{"formula": "Co₇Al", "sg": "No. 225", "case": "biaxially strained by +2.25% in the (001) plane", "xc": "DFT (PBEsol)", "cell volume per atom [Å3/atom]": 10.7}
{"formula": "LaOsAl₄", "sg": "No. 51", "case": "under biaxial strain of +2.4% in the (010) plane, other dimensions fixed", "xc": "BEEF-vdW", "remark": "doubtful", "E_strained − E_unstrained [meV atom⁻¹]": 13.22}
{"formula": "In₆NP₄As", "sg": "No. 156", "xc": "DFT-LDA", "remark": "doubtful: it includes the strain energy of another functional's geometry", "formation energy per atom [eV/atom]": -0.13}
{"formula": "XeF4", "sg": "I4/m", "xc": "GLLB-SC", "theoretical E_gap [eV]": 5.70}
{"formula": "Pb₄Nb₂O₉", "sg": "No. 176", "xc": "LC-ωPBE", "theoretical direct gap E_g,dir [eV]": 8.682}
{"formula": "HgZnSeTe", "sg": "No. 9", "xc": "DFT (PBEsol)", "remark": "doubtful: the gap is so narrow that the bands may be crossed or inverted", "theoretical E_gap [eV]": 0.05}
{"formula": "Co₇Pd", "sg": "No. 187", "case": "biaxially strained by +1% in the (101̄0) plane", "xc": "DFT (PBEsol)", "c lattice constant [Å]": 4.077, "D_calc [g cm⁻³]": 9.632, "mean nearest-neighbour (NN) spacing [Å]": 2.466, "shortest Co nearest-neighbour distance [Å]": 2.422, "longest Co–X distance (X = first-shell neighbor) [Å]": 2.640, "strain component in the direction normal to (101̄0) [%]": -0.788}
{"formula": "B2 HfRu", "sg": "Pm-3m", "case": "+3% uniaxial strain along [111]", "xc": "r2SCAN meta-GGA", "frequency of the lowest Γ-point optical mode (negative values denote imaginary frequencies) [cm^-1]": 155.3}